clean (0001) surface of ruthenium, RuO4 adsorbed on a full inhibitor layer of CF3COOH (bound by CF3COOH → C2O2F3* + ½ H2; 6.3 per nm²), less one molecule per cell,, cell footprint 1.57 nm² | optB88-vdW//r2SCAN+rVV10 (remark: not checked against measurements; it binds more strongly between the inhibitors) | adsorption energy of the intact molecule, negative when bound -0.31 eV